Calculated properties

formula  space group  case  functional  remark  defect formation energy [eV]
Sn5S6Se4  P3m1, #156  neutral tin vacancy (VSn) (site 1 of 5), 45-atom supercell, referenced to the pure elements  PET-MAD-S 1.6+D3(BJ) (machine-learned potential)  -  5.6
ZrSn4S7Se3  P3m1, #156  neutral antisite selenium on the tin sublattice (SeSn) (site 1 of 4), 45-atom supercell, referenced to the pure elements  PET-OMat-S+D3(BJ) (machine-learned potential)  -  2.2
Ag4SnSe5  I4/m, #87  neutral antisite silver on the tin sublattice (AgSn), 40-atom supercell, referenced to the pure elements  DFT (PBEsol)  -  1.1
ScGeSbTe4  P1, #1  neutral germanium vacancy (VGe) (site 2 of 2), 28-atom supercell, referenced to the pure elements  r2SCAN meta-GGA  doubtful: it includes the strain energy of another functional's geometry  0.3
Ga3Al5P5As3  Cm, #8  neutral phosphorus vacancy (VP) (site 1 of 5), 32-atom supercell, referenced to the pure elements  r2SCAN meta-GGA  -  3.8
TaPt3S4Se4  P3m1, #156  neutral selenium vacancy (VSe) (site 4 of 4), 36-atom supercell, referenced to the pure elements  PET-OMat-S (machine-learned potential)  doubtful: it includes the strain energy of another functional's geometry  1.3
In2Al3PAs4  I-4m2, #119  neutral antisite indium on the aluminum sublattice (InAl) (next to 4 As), 30-atom supercell, referenced to the pure elements  HSE06 hybrid DFT  doubtful: it includes the strain energy of another functional's geometry  0.6
LaIrCoSi2  I-4m2, #119  neutral antisite silicon on the cobalt sublattice (SiCo), 25-atom supercell, referenced to the pure elements  r2SCAN-L  doubtful: it includes the strain energy of another functional's geometry  1.5
MgNbPd6  P4/mmm, #123  neutral magnesium vacancy (VMg), 32-atom supercell, referenced to the pure elements  r2SCAN meta-GGA  -  3.3
Hf2ZrTiSe8  P3m1  neutral F interstitial, 36-atom cell, from the pure elements  PET-MAD-S 1.6+D3(BJ) (machine-learned potential)  -  -1.8
Hf2Cu3Ga  Fmmm, #69  neutral hafnium vacancy (VHf) (next to 8 Cu, 4 Ga and 2 Hf), 36-atom supercell, referenced to the pure elements  PET-OMat-S (machine-learned potential)  -  2.1
Nb2PtSi2  C2/m, #12  neutral interstitial oxygen (O(i)), 30-atom supercell, referenced to the pure elements  HSE06 hybrid DFT  doubtful: it includes the strain energy of another functional's geometry  -1.3
Al5P4Sb  I-4, #82  neutral phosphorus interstitial (P(i)), 40-atom supercell, referenced to the pure elements  DFT (PBEsol)  -  2.7
VRuCoNi  Pmmm, #47  neutral vanadium vacancy (Vac(V)), 32-atom supercell, referenced to the pure elements  SevenNet-l3i5 (machine-learned potential)  -  1.9
ScFeAl5  P4/mmm, #123  neutral aluminum vacancy (VAl) (11-fold site), 28-atom supercell, referenced to the pure elements  DFT (PBEsol)  -  2.6
In3GaAs4  Pm, #6  neutral arsenic interstitial (As(i)), 32-atom supercell, referenced to the pure elements  r2SCAN+D3(BJ)-ATM  doubtful: it includes the strain energy of another functional's geometry  2.1
GaAl3As3Sb  Pmm2, #25  neutral interstitial fluorine (F(i)), 32-atom supercell, referenced to the pure elements  DFT (PBEsol)  -  -2.9
Zr2TiPd2Ni2As4  P1, #1  neutral antisite nickel on the zirconium sublattice (NiZr) (11-fold site), 33-atom supercell, referenced to the pure elements  DFT (PBEsol)  -  3.3
galena (PbS)  Fm-3m  neutral Pb interstitial, 32-atom cell, Pb-rich  DFT (PBEsol)  -  3.2
Sr4TaTi3O12  Im-3m, #229  neutral oxygen vacancy (VO) (next to 2 Ti), 40-atom supercell, referenced to the pure elements  r2SCAN meta-GGA  -  6.5
PdAl4Si  I41/amd  neutral Si vacancy, 48-atom cell, from the pure elements  DFT (PBEsol)  -  1.0
CaB2NbO6  R-3, #148  neutral interstitial lithium (Li(i)), 40-atom supercell, referenced to the pure elements  r2SCAN meta-GGA  -  0.8
SrCaNI  P63mc, #186  neutral iodine vacancy (VI), 32-atom supercell, referenced to the pure elements  DFT (PBEsol)  -  3.4
Nb3WMo4  P4/mmm, #123  neutral niobium vacancy (VNb) (site 1 of 2), 32-atom supercell, referenced to the pure elements  DFT (PBEsol)  -  4.8